DFT results

r2SCAN predicts that a neutral O vacancy in Gd3AuO6 (space group P-1) (O-rich) has a formation enthalpy of 2.54 eV.
r2SCAN+D4 gives the monoclinic U2GeSe (22-1) surface (space group C2/c, No. 15) an E_vac − E_F of 3.40 eV.
r2SCAN predicts that the rhombohedral ScCdO2 (0001) surface (space group R-3m, No. 166) has a surface energy per unit area of 0.47 J/m².
r2SCAN gives the (0001) surface of Ba7Ta6O21 (space group R-3m) (remark: on (0001), next to O and Ta) a r2SCAN energy of H2 fragments coadsorbed on neighboring sites of 1.90 eV.
G0W0@r2SCAN (with r2SCAN's spin-orbit coupling added) gives ST12 Ge a smallest direct bandgap in single-shot GW (G₀W₀) with spin–orbit effects of 0.91 eV and a calculated minimum direct gap minus fundamental gap from G0W0 with spin-orbit coupling of 0.00 eV.
r2SCAN predicts that hexagonal MoTa6N7 (space group P-6, No. 174) has a calculated bandgap energy of 0.00 eV.
r2SCAN gives In5Nb12O32 (space group P2/m) a formation enthalpy of -2.56 eV per atom.
PBEsol predicts that CsPtCu5P2 (space group P4/mmm) has a shear modulus of 26 GPa and a modulus of elasticity of 66 GPa.
r2SCAN gives the orthorhombic NiFeB (111) surface (space group Fmmm, No. 69) (remark: on (111), O next to Fe and Ni, H to B and Ni) an energy barrier for dissociating gaseous H2O on the surface (r²SCAN) of 0.10 eV, an E_a(H2O* dissociation, r2SCAN) of 0.78 eV and a r²SCAN transition state energy for dissociative chemisorption of H2O of 0.1 eV.
PBEsol predicts that MnP-type NiSi (space group Pnma, No. 62) has a ρλ product of 12.8 10⁻¹⁶ Ω m², a ρλ along the best axis of 10.9 10⁻¹⁶ Ω m², a worst-axis ρλ product of 15.3 10⁻¹⁶ Ω m² and a degree of current spin polarization (negative when minority-spin dominated) of 0.00 %.
HSE06 with spin-orbit coupling predicts that cubic SnGe4Si3 (space group P-43m, No. 215) has an offset of the lowest direct bandgap above the fundamental bandgap (HSE06 hybrid functional with spin–orbit interaction) of 0.00 eV and a HSE06 band gap reduction due to spin-orbit coupling of 0.11 eV.
r2SCAN+rVV10 gives the orthorhombic MoV2O8 (131) surface (space group Cmm2, No. 35) (remark: may be polar) a surface energy per unit area of 0.67 J/m².